1. Ba₂CuNi₃P₈ in P4̄m2, uniaxial [110] strain of -2.4%: DFT-r2SCAN cell length a 6.492 Å, lattice constant c 5.864 Å, D_calc 5.123 g/cc, average nearest-neighbor distance 2.361 Å, shortest Cu–X distance (X in the first shell) 2.285 Å, largest Cu–ligand distance in the first coordination shell 2.285 Å